Computed values

Calculations on TiMnRuSn in F-43m with DFT (LDA) yield a net spin moment of 0.22 μ_B/atom.
With DFT-r2SCAN, we obtain for a MoFe2Al(110) slab in Fm-3m (d_slab = 8.2 Å) (remark: not the ground state; doubtful) a net spin moment of 0.75 μ_B/atom.
With DFT-r2SCAN, we obtain for Ir2PtCo3 in P4/mmm a net spin moment of 1.41 μ_B/atom.
With HSE12s, we obtain for the (110) surface of Mg4MnPd5 in P4/mmm (4.3 Å film) (remark: not the ground state) a net spin moment of 0.49 μ_B/atom.
Calculations on CoPdNi3 in Cm with DFT-PBEsol yield a net spin moment of 0.81 μ_B/atom.
Calculations on Co2Ge in Pnma with DFT-HSE06 yield a net spin moment of 0.88 μ_B/atom.
Calculations on a Co3Si(010) slab in Cmcm (d_slab = 7.3 Å) with DFT-PBEsol yield a net spin moment of 0.85 μ_B/atom.
Calculations on Mn2CrCo6Ge3 in C2/m with N12 yield a net spin moment of 1.17 μ_B/atom.
With DFT-PBEsol, we obtain for HfFeNi4 in R3m a net spin moment of 0.61 μ_B/atom.
Calculations on NiCo3Ru in Cmcm with DFT-PBEsol yield a net spin moment of 0.88 μ_B/atom.
Calculations on a Cr2Rh3Zn(101) slab in P4/mmm (d_slab = 5.7 Å) with vdW-DF-C09 yield a net spin moment of 0.97 μ_B/atom.
Calculations on a MnFe2Co(110) slab in Pmm2 (d_slab = 5.7 Å) with DFT-PBEsol yield a net spin moment of 2.22 μ_B/atom.